First-principles data

Ti5Re3Ru [I4mm] by r2SCAN -> shear modulus 76 GPa, Young's modulus 204 GPa
triclinic Pb7SnTe8 [P-1, #2] by r²SCAN+rVV10 -> magnetic moment 0.00 μB/atom
tetragonal YbB4 [P4/mbm, #127] by r2SCAN -> volume 10.1 Å³/atom
tetragonal Be2SbI [I-42d, #122] by r2SCAN -> bulk modulus 40 GPa
tetragonal Lu2Be2SiO7 [P-421m, #113] by r2SCAN -> shear modulus 98 GPa, Young's modulus 248 GPa
orthorhombic AgTaMoS4 [Cmcm, #63], pair: Mo Ta by a learned potential -> cost of the cheapest exchange of two atoms by a learned potential, in cells that it relaxed and DFT didn't 0.11 eV, height of the lowest other order in the smallest cells, or in any if it lies clearly below the crystal, by a learned potential, in cells that it relaxed and DFT didn't 0.0 meV per atom
Mn3O4 [I41/amd] by HSE06 -> calculated band gap 2.93 eV
tetragonal Ni6Pt24PbBi [P4/mmm, #123] by r2SCAN -> formation energy -0.06 eV/atom
Zn7Al22O40 [P1] by r2SCAN -> shear modulus 109 GPa, Young's modulus 279 GPa
monoclinic LuAu3O6 [C2/m, #12] by r2SCAN -> shear modulus 27 GPa, Young's modulus 70 GPa
monoclinic Zr7Ni8RuAs8 [Pm, #6] by r2SCAN -> density 8.30 g/cm³, cohesive energy 5.27 eV/atom, states at Fermi level 0.55 per eV per atom
tetragonal Ba2O [P4/nmm, #129], (101) surface plane by r²SCAN+rVV10 -> work function 2.28 eV